First-principles data

The (11-20) surface of CoAg2Sn2 intermetallic [P-6m2, hexagonal] (thickness t = 8.8 Å) was studied in r²SCAN+rVV10, where its WF equals 4.5 eV.
Within BLYP, the (1 0 0) surface of ruthenium silicide (Ru5Si3) [Pbam, orthorhombic] (thickness t = 10.4 Å) is found to have a WF of 4.0 eV.
The (10-10) surface of TaTiB2 [R-3m] (4.7 Å film) was studied in DFT (PBE), where its WF equals 3.7 eV.
Within DFT (PBEsol), the (1 1 0) surface of NiAgCu2 intermetallic [P4mm, tetragonal] (thickness t = 7.6 Å) is found to have a WF of 4.7 eV.